First-principles data

Task: estimate the r²SCAN+U result for As2O10Zn5 (P-1, no. 2).
Answer: density 5.25 g/cm³ and energy above competing phases 38 meV/atom

Q: What does r²SCAN+rVV10 give for CaCd2Te3 (Cc, no. 9)?
A: The net magnetic moment is 0.0 μB per atom.

Task: estimate the AMSET (on r²SCAN's bands) result for Ge4S6Si (Cc, no. 9).
Answer: mobility of electrons in the photodiode 10.8 cm²/(V s) and mobility of holes in the photodiode 7.3 cm²/(V s)

Q: What does Meep, on r²SCAN give for Pt2Sn3 (P63/mmc, no. 194) (gap: HSE06, wavelength: 193, period: 100, width: 30, height: 150)?
A: The wire-grid extinction ratio at 193 nm is 17.3 dB and the wire-grid transmittance at 193 nm is 29 %.

Task: estimate the Boltzmann equation in r²SCAN+rVV10, with Hg's mass set to 114.8 result for HgInAsSe (R3m) (temperature: 300, mass of: Hg, mass: 114.8) (remark: without scattering by electrons).
Answer: mean lattice thermal conductivity at 300 K by the Boltzmann equation in r2SCAN, with one element's mass changed 1.71 W/(m K), lattice thermal conductivity in its best direction at 300 K by the Boltzmann equation in r2SCAN, with one element's mass changed 1.86 W/(m K), lattice thermal conductivity in its worst direction at 300 K by the Boltzmann equation in r2SCAN, with one element's mass changed 1.41 W/(m K), ratio of the best direction's lattice thermal conductivity to the worst's at 300 K by the Boltzmann equation in r2SCAN, with one element's mass changed 1.32, mean lattice thermal conductivity with one isotope of each element at 300 K by the Boltzmann equation in r2SCAN, with one element's mass changed 1.71 W/(m K) and lattice thermal conductivity along a at 300 K by the Boltzmann equation in r2SCAN, with one element's mass changed 1.86 W/(m K)

Task: estimate the DFT (r2SCAN) result for Rh2Si (Pnma, no. 62).
Answer: volume 13 Å³ per atom

Task: estimate the r²SCAN, with independent particles result for CuNi4U (F-43m, no. 216).
Answer: film's extinction coefficient k at 248 nm 2.57 and film's refractive index n at 248 nm 1.92

Q: What does DFT (r2SCAN) give for Y2Be2SiO7 (P-421m)?
A: The lattice thermal conductivity along a at 300 K by the Boltzmann equation in r2SCAN is 7.42 W/(m K), the lattice thermal conductivity along b at 300 K by the Boltzmann equation in r2SCAN is 7.42 W/(m K), the lattice thermal conductivity along c at 300 K by the Boltzmann equation in r2SCAN is 8.24 W/(m K), the free path beyond which half of the heat is carried at 300 K by the Boltzmann equation in r2SCAN is 68.5 nm, the mean lattice thermal conductivity with one isotope of each element at 300 K by the Boltzmann equation in r2SCAN is 7.71 W/(m K) and the share of the heat-carrying phonons' scattering that is by four-phonon collisions at 300 K by the Boltzmann equation in r2SCAN is 5.1 %.

Task: estimate the DFT (r2SCAN) result for NiPrSb (P63/mmc, no. 194).
Answer: volume 23 Å³ per atom

Task: estimate the r²SCAN+rVV10 result for InNaSe2 (R-3m, no. 166).
Answer: formation energy -1.0 eV per atom

Task: estimate the DFT (r2SCAN) result for K2PbIn2O6 (C2/m).
Answer: density 5.74 g/cm³, energy above competing phases -11 meV/atom and cohesive energy 4.00 eV/atom

Task: estimate the DFT (r2SCAN) result for the (001) facet of N5ThY4 (I4/m, no. 87).
Answer: work function 1.6 eV

Q: What does DFT (r2SCAN) give for CaIrMg4 (Cmcm, no. 63)?
A: The net magnetic moment is 0.0 μB per atom.

Q: What does hybrid DFT (HSE06) give for layered perovskite Nb2O7Sr2 (Cmc21, no. 36) (carriers: electrons)?
A: The electron mass in HSE06 without spin-orbit coupling, in the lightest direction is 0.58 mₑ, the electron mass in HSE06 without spin-orbit coupling, in the heaviest direction is 3.66 mₑ, the assured density-of-states mass of the electrons in HSE06 without spin-orbit coupling is 1.32 mₑ, the complexity factor of the electrons in HSE06 without spin-orbit coupling is 1.1, the assured complexity factor of the electrons in HSE06 without spin-orbit coupling is 1.1 and the least vertical distance from the electrons' band to the next, near its edge, in HSE06 without spin-orbit coupling is 0.11 eV.

Task: estimate the r²SCAN+U result for In2Te6Zn3 (C2, no. 5) (temperature: 300).
Answer: lattice thermal conductivity in its best direction at 300 K by the Boltzmann equation in r2SCAN+U 3.99 W/(m K), mean lattice thermal conductivity with one isotope of each element at 300 K by the Boltzmann equation in r2SCAN+U 3.80 W/(m K), share of the heat-carrying phonons' scattering that is by four-phonon collisions at 300 K by the Boltzmann equation in r2SCAN+U 9.9 %, free path beyond which half of the heat is carried at 300 K by the Boltzmann equation in r2SCAN+U 92.1 nm, lattice thermal conductivity along a at 300 K by the Boltzmann equation in r2SCAN+U 3.88 W/(m K) and lattice thermal conductivity along b at 300 K by the Boltzmann equation in r2SCAN+U 3.56 W/(m K)

Q: What does Meep, on r²SCAN give for Ni4PtU (F-43m, no. 216)?
A: The wire-grid extinction ratio at 365 nm is 30.4 dB and the wire-grid transmittance at 365 nm is 67 %.